DFT results

## Ti3Ni (space group Pm-3n, No. 223)
r²SCAN results
wavelength of the dip in reflectivity: 440 nm
dip reflectance: 47 %

## Zr2CoNi6 (space group C2/m, No. 12)
r²SCAN results
electron occupation of the 4d subshell per zirconium atom: 3.2
mean energy of the filled zirconium 4d states measured from the Fermi level: -2.70 eV
electron occupation of the 3d subshell per cobalt atom: 7.8
mean energy of the filled cobalt 3d states measured from the Fermi level: -2.45 eV
electron occupation of the 3d subshell per nickel atom: 8.8
mean energy of the filled nickel 3d states measured from the Fermi level: -2.05 eV